Calculated properties

According to rev-vdW-DF2, the Mo2N(001) slab (β phase, Mo/N termination) with Mo(NH3)P(PF3)3 adsorbed (remark: some starts fell apart, so it may be short-lived) has a d_min(Mo–N), adsorbate Mo to surface N of 2.27 angstrom, a shortest Mo(adsorbate)–Mo(surface) bond length of 2.89 angstrom, a d_min(F–Mo), adsorbate F to surface Mo of 2.29 angstrom, a d_min(P–Mo), adsorbate P to surface Mo of 2.51 angstrom, a maximum Mo–P bond distance in the adsorbate of 2.71 angstrom and a maximum F–P bond distance in the adsorbate of 1.70 angstrom.